compound & method & result \\
\hline
Fm-3m LaBi(100) on P42/mnm MgSb2O6(100) & r2SCAN+rVV10 & d$_{min}$ (film–substrate) 2.19 Å; interfacial dipole energy -2.48 eV \\
LaPb$_{3}$ (111) on top of K$_{3}$Sb (0001) & r2SCAN+rVV10 & d$_{min}$ (film–substrate) 3.25 Å; interfacial dipole energy 2.00 eV \\
R-3 Mo3Te4(10-11) on Fm-3m KCl(100) & r2SCAN+rVV10 & d$_{min}$ (film–substrate) 2.66 Å; interfacial dipole energy 1.04 eV \\
AlPO$_{4}$ (0001) on top of GaPO$_{4}$ (0001) & r2SCAN+rVV10 & d$_{min}$ (film–substrate) 1.74 Å \\
R-3c Al2O3(01-12) on P3221 SiO2(01-11) & r2SCAN+rVV10 & d$_{min}$ (film–substrate) 1.65 Å \\
tetragonal MoO$_{2}$ (100) on top of CaS (100) & r2SCAN+rVV10 & d$_{min}$ (film–substrate) 2.31 Å; interfacial dipole energy 1.72 eV \\
P42/mnm IrO2(101) on P42/mnm GeO2(101), fit 2 & r2SCAN+rVV10 & d$_{min}$ (film–substrate) 1.89 Å; interfacial dipole energy -0.804 eV \\
I41/amd HfSiO4(100) on Fd-3m Si(111) & r2SCAN+rVV10 & d$_{min}$ (film–substrate) 1.81 Å \\
BaAg$_{5}$ (0001) on top of AgYTe$_{2}$ (001) & r2SCAN+rVV10 & d$_{min}$ (film–substrate) 2.80 Å; interfacial dipole energy -0.0157 eV \\
P6/mmm LaGa2(0001) on Fm-3m BaF2(111), fit 2 & r2SCAN+rVV10 & d$_{min}$ (film–substrate) 2.36 Å; interfacial dipole energy 2.27 eV \\
Ti$_{2}$AlC (0001) on top of La$_{2}$O$_{2}$S (0001) & r2SCAN+rVV10 & d$_{min}$ (film–substrate) 2.02 Å; interfacial dipole energy 2.82 eV \\
K (100) on top of MgSb$_{2}$O$_{6}$ (001) & r2SCAN+rVV10 & d$_{min}$ (film–substrate) 2.48 Å; interfacial dipole energy -2.67 eV \\
TiC (100) on top of Y$_{2}$MoO$_{6}$ (110) & r2SCAN+rVV10 & d$_{min}$ (film–substrate) 1.88 Å; interfacial dipole energy -1.29 eV \\
Pm-3m YB6(111) on P63mc GaN(11-20) & r2SCAN+rVV10 & d$_{min}$ (film–substrate) 1.52 Å; interfacial dipole energy -0.687 eV \\
hexagonal Co (0001) on top of cubic ZnS (111)B, coincidence cell 2 & r2SCAN+rVV10 & d$_{min}$ (film–substrate) 2.21 Å; interfacial dipole energy -0.605 eV \\
WSi$_{2}$ (110) on top of SiGe (110), coincidence cell 2 & r2SCAN+rVV10 & d$_{min}$ (film–substrate) 2.40 Å; interfacial dipole energy -0.692 eV \\